InGa5AlAs7 (space group #8), Se replacing As (Se_{As}) (site 7 of 7), 1/21 substitution
functional: HSE06
calculated width of the largest electronic gap close to EF: 1.082 eV
calculated gap between the highest occupied and lowest unoccupied levels: 0.000 eV